Computed values

[harmonic transition-state theory on r2SCAN+rVV10//rev-vdW-DF2] dissociation of adsorbed HCOOH into adsorbed COOH and H on I-precovered Mo(110) (5.3 I atoms per nm²), simulation cell of 1.12 nm² in the surface plane (remark: the same calculation in rev-vdW-DF2 missed its lab check on clean surfaces' barriers; the barrier may be too high, as the path starts above the reactants' lowest state; the layer rearranges into a higher form than its reference, and a lower one may exist): log10(k_f/s⁻¹) at 200 °C = 10.1, log10(k_f/s⁻¹) at 300 °C = 10.7, log10(k_f/s⁻¹) at 400 °C = 11.1, log10 of the reverse rate constant in s⁻¹ at 300 °C, per site at unit coverages = 4.5